DFT results

Within r²SCAN+U, Rb2SrV3F12 (C2/m) is found to have an electron effective mass at 16° from the normal to the ab plane of 3.4 m_e and an effective mass of electrons along the crystallographic b axis of 11 m_e.